## lone In ad-atom on Re(0001)
transition-state theory on PBEsol with r2SCAN+rVV10's prefactor results
remark: the same calculation in r2SCAN+rVV10 missed its lab check on barriers
single-path hopping rate in the most favourable direction at 25 °C: 3.2e+10 s⁻¹
single-path hopping rate in the most favourable direction at 100 °C: 6.8e+10 s⁻¹

## lone Ti ad-atom on Ir(100)
transition-state theory on RPBE with r2SCAN+rVV10's prefactor results
remark: the same calculation in r2SCAN+rVV10 missed its lab check on barriers
single-path hopping rate in the most favourable direction at 25 °C: 0.00067 s⁻¹
single-path hopping rate in the most favourable direction at 100 °C: 0.96 s⁻¹
single-path hopping rate in the most favourable direction at 250 °C: 3800 s⁻¹
single-path hopping rate in the most favourable direction at 400 °C: 370000 s⁻¹

## a single Co adatom on two layers of pseudomorphic Rh on Ru(0001)
transition-state theory on r2SCAN+rVV10 with PBEsol's prefactor results
remark: not checked against measurements; the program warned about an electronic state; the slab's magnetism may be an artefact; the added element's arrangement is assumed; only a scale, as the barrier is under 3 kT
single-path hopping rate in the most favourable direction at 400 °C: 1.8e+11 s⁻¹

## lone Mg ad-atom on Mo(100)
transition-state theory on PBEsol results
remark: the same calculation in r2SCAN+rVV10 missed its lab check on barriers
single-path hopping rate in the most favourable direction at 25 °C: 4700 s⁻¹
single-path hopping rate in the most favourable direction at 100 °C: 310000 s⁻¹
single-path hopping rate in the most favourable direction at 250 °C: 3.8e+07 s⁻¹
single-path hopping rate in the most favourable direction at 400 °C: 5.4e+08 s⁻¹

## a single Zn adatom on bare GaAs(110)
transition-state theory on PBEsol with r2SCAN+rVV10's prefactor results
remark: the same calculation in r2SCAN+rVV10 missed its lab check on barriers
single-path hopping rate in the most favourable direction at 25 °C: 2700 s⁻¹
single-path hopping rate in the most favourable direction at 100 °C: 180000 s⁻¹
single-path hopping rate in the most favourable direction at 250 °C: 2.3e+07 s⁻¹
single-path hopping rate in the most favourable direction at 400 °C: 3.3e+08 s⁻¹

## single Pt adatom on 1.5% biaxially tensile-strained Ta(110)
transition-state theory on RPBE with r2SCAN+rVV10's prefactor results
remark: not checked against measurements
single-path hopping rate in the most favourable direction at 25 °C: 31 s⁻¹
single-path hopping rate in the most favourable direction at 100 °C: 4100 s⁻¹
single-path hopping rate in the most favourable direction at 250 °C: 1e+06 s⁻¹
single-path hopping rate in the most favourable direction at 400 °C: 2.3e+07 s⁻¹

## single Pt adatom on monolayer WS₂
transition-state theory on PBEsol with r2SCAN+rVV10's prefactor results
remark: the same calculation in r2SCAN+rVV10 missed its lab check on barriers
single-path hopping rate in the most favourable direction at 25 °C: 4.4 s⁻¹
single-path hopping rate in the most favourable direction at 100 °C: 1200 s⁻¹
single-path hopping rate in the most favourable direction at 250 °C: 730000 s⁻¹
single-path hopping rate in the most favourable direction at 400 °C: 2.5e+07 s⁻¹

## lone Ag ad-atom on Pt(100)
transition-state theory on PBEsol with r2SCAN+rVV10's prefactor results
remark: the same calculation in r2SCAN+rVV10 missed its lab check on barriers
single-path hopping rate in the most favourable direction at 25 °C: 200 s⁻¹
single-path hopping rate in the most favourable direction at 100 °C: 21000 s⁻¹
single-path hopping rate in the most favourable direction at 250 °C: 4.4e+06 s⁻¹
single-path hopping rate in the most favourable direction at 400 °C: 8.3e+07 s⁻¹

## isolated W(ads) on biaxially strained Au(111) (ε = −3%, compressive)
transition-state theory on RPBE with r2SCAN+rVV10's prefactor results
remark: not checked against measurements; the adatom is metastable, as it's lower once it enters or rearranges the surface; only a scale, as the barrier is under 3 kT
single-path hopping rate in the most favourable direction at 250 °C: 9.9e+10 s⁻¹
single-path hopping rate in the most favourable direction at 400 °C: 1.9e+11 s⁻¹

## a single Ag adatom on bare NiAl(110)
transition-state theory on r2SCAN+rVV10 results
remark: this method missed its lab check on barriers
single-path hopping rate in the most favourable direction at 25 °C: 6.3e+06 s⁻¹
single-path hopping rate in the most favourable direction at 100 °C: 7.7e+07 s⁻¹
single-path hopping rate in the most favourable direction at 250 °C: 1.3e+09 s⁻¹
single-path hopping rate in the most favourable direction at 400 °C: 6.5e+09 s⁻¹

## a single Au adatom on Ti(0001) under 1.5% of biaxial tension
transition-state theory on r2SCAN+rVV10 with PBEsol's prefactor results
remark: not checked against measurements; only a scale, as the barrier is under 3 kT
single-path hopping rate in the most favourable direction at 250 °C: 1.3e+11 s⁻¹
single-path hopping rate in the most favourable direction at 400 °C: 2.3e+11 s⁻¹

## single W adatom on the Cu(111) surface whose outermost layer is one-quarter Mn
transition-state theory on PBEsol results
remark: not checked against measurements; a lower route may have been missed; functionals disagree on its spin; the added element's arrangement is assumed
single-path hopping rate in the most favourable direction at 25 °C: 2.9e-10 s⁻¹
single-path hopping rate in the most favourable direction at 100 °C: 7e-06 s⁻¹
single-path hopping rate in the most favourable direction at 250 °C: 0.70 s⁻¹
single-path hopping rate in the most favourable direction at 400 °C: 420 s⁻¹

## a single P adatom on bare tetragonal W2N(001), of the β-Mo2N type
transition-state theory on RPBE with rev-vdW-DF2's prefactor results
remark: the same calculation in r2SCAN+rVV10 missed its lab check on barriers; the surface is metastable, as it has a lower form
single-path hopping rate in the most favourable direction at 25 °C: 8.3e-23 s⁻¹
single-path hopping rate in the most favourable direction at 100 °C: 9.4e-16 s⁻¹
single-path hopping rate in the most favourable direction at 250 °C: 1e-07 s⁻¹
single-path hopping rate in the most favourable direction at 400 °C: 0.0029 s⁻¹

## a single Pt adatom on monolayer 1T-PtS2
transition-state theory on HSE06//r2SCAN+rVV10 with r2SCAN+rVV10's prefactor results
remark: the same calculation in r2SCAN+rVV10 missed its lab check on barriers
single-path hopping rate in the most favourable direction at 25 °C: 4.1e+08 s⁻¹
single-path hopping rate in the most favourable direction at 100 °C: 2.3e+09 s⁻¹
single-path hopping rate in the most favourable direction at 250 °C: 1.6e+10 s⁻¹
single-path hopping rate in the most favourable direction at 400 °C: 4.8e+10 s⁻¹

## a single Mo adatom on Al(111) with W in a quarter of its top layer
transition-state theory on RPBE with r2SCAN+rVV10's prefactor results
remark: not checked against measurements; the adatom is partly embedded, or the surface buckles under it; the added element's arrangement is assumed
single-path hopping rate in the most favourable direction at 25 °C: 1.1e-24 s⁻¹
single-path hopping rate in the most favourable direction at 100 °C: 3e-17 s⁻¹
single-path hopping rate in the most favourable direction at 250 °C: 8.8e-09 s⁻¹
single-path hopping rate in the most favourable direction at 400 °C: 0.00044 s⁻¹

## a single Pt adatom on Zr(0001)
transition-state theory on RPBE with PBEsol's prefactor results
remark: the same calculation in r2SCAN+rVV10 missed its lab check on barriers; the program warned about an electronic state; the slab's magnetism may be an artefact
single-path hopping rate in the most favourable direction at 25 °C: 3.8e+07 s⁻¹
single-path hopping rate in the most favourable direction at 100 °C: 3.5e+08 s⁻¹
single-path hopping rate in the most favourable direction at 250 °C: 4.4e+09 s⁻¹
single-path hopping rate in the most favourable direction at 400 °C: 1.8e+10 s⁻¹

## Pt/MgO(100) (single adatom, bare surface)
transition-state theory on rev-vdW-DF2 results
remark: the same calculation in r2SCAN+rVV10 missed its lab check on barriers; the prefactor is assumed, and may be tenfold off
single-path hopping rate in the most favourable direction at 25 °C: 0.00027 s⁻¹
single-path hopping rate in the most favourable direction at 100 °C: 0.66 s⁻¹
single-path hopping rate in the most favourable direction at 250 °C: 5200 s⁻¹
single-path hopping rate in the most favourable direction at 400 °C: 790000 s⁻¹

## single Mo adatom on monolayer h-BN under 1.5% of biaxial tension
transition-state theory on PBEsol results
remark: the same calculation in r2SCAN+rVV10 missed its lab check on barriers; a barrier under about 0.01 eV isn't resolved; the program warned about an electronic state; the prefactor is assumed, and may be tenfold off; only a scale, as the barrier is under 3 kT
single-path hopping rate in the most favourable direction at 25 °C: 5.5e+12 s⁻¹
single-path hopping rate in the most favourable direction at 100 °C: 7.1e+12 s⁻¹
single-path hopping rate in the most favourable direction at 250 °C: 1e+13 s⁻¹
single-path hopping rate in the most favourable direction at 400 °C: 1.3e+13 s⁻¹

## a single Mo adatom on monolayer 1T-HfSe2
transition-state theory on PBEsol with r2SCAN+rVV10's prefactor results
remark: the same calculation in r2SCAN+rVV10 missed its lab check on barriers; the search for paths was incomplete; a saddle lies slightly off the traced path
single-path hopping rate in the most favourable direction at 25 °C: 3.8e-05 s⁻¹
single-path hopping rate in the most favourable direction at 100 °C: 0.11 s⁻¹
single-path hopping rate in the most favourable direction at 250 °C: 940 s⁻¹
single-path hopping rate in the most favourable direction at 400 °C: 140000 s⁻¹

## single Nb adatom on monolayer MoTe₂
transition-state theory on r2SCAN+rVV10 results
remark: this method missed its lab check on barriers; the adatom is metastable, as it's lower once it enters or rearranges the surface; the program warned about an electronic state
single-path hopping rate in the most favourable direction at 25 °C: 11000 s⁻¹
single-path hopping rate in the most favourable direction at 100 °C: 640000 s⁻¹
single-path hopping rate in the most favourable direction at 250 °C: 6.7e+07 s⁻¹
single-path hopping rate in the most favourable direction at 400 °C: 8.9e+08 s⁻¹

## lone P ad-atom on Mg(0001)
transition-state theory on PBEsol with r2SCAN+rVV10's prefactor results
remark: the same calculation in r2SCAN+rVV10 missed its lab check on barriers
single-path hopping rate in the most favourable direction at 25 °C: 1.5e+09 s⁻¹
single-path hopping rate in the most favourable direction at 100 °C: 7.8e+09 s⁻¹
single-path hopping rate in the most favourable direction at 250 °C: 5.1e+10 s⁻¹
single-path hopping rate in the most favourable direction at 400 °C: 1.4e+11 s⁻¹

## a single Ag adatom on Rh(111) under 3% of biaxial tension
transition-state theory on r2SCAN+rVV10 with PBEsol's prefactor results
remark: not checked against measurements; the slab's magnetism may be an artefact; only a scale, as the barrier is under 3 kT
single-path hopping rate in the most favourable direction at 100 °C: 7.2e+10 s⁻¹
single-path hopping rate in the most favourable direction at 250 °C: 1.7e+11 s⁻¹
single-path hopping rate in the most favourable direction at 400 °C: 2.6e+11 s⁻¹

## single Pt adatom on 1.5% biaxially tensile-strained Ag(111)
transition-state theory on RPBE with r2SCAN+rVV10's prefactor results
remark: not checked against measurements; only a scale, as the barrier is under 3 kT
single-path hopping rate in the most favourable direction at 25 °C: 2.8e+11 s⁻¹
single-path hopping rate in the most favourable direction at 100 °C: 4.1e+11 s⁻¹
single-path hopping rate in the most favourable direction at 250 °C: 6.4e+11 s⁻¹
single-path hopping rate in the most favourable direction at 400 °C: 8.2e+11 s⁻¹